DFT results

When hafnium tungsten molybdenum nitride (HfW3Mo2N6) (C2/m, no. 12) is calculated with rev-vdW-DF2, the computed band-gap energy is 0.00 eV.
When ordered Ge0.875Si0.125 (P3m1, no. 156) is calculated with GGA-PBE, the E_f is 0.02 eV/atom.
We ran PET-OMat-S (machine-learned potential) on ordered Si0.5Sn0.5 (Cm, no. 8) and found that its V/N is 27.7 A^3/atom.
When sodium copper oxide (NaCuO) (P4/mmm, no. 123) is calculated with GGA-PBE, the computed band-gap energy is 0.38 eV.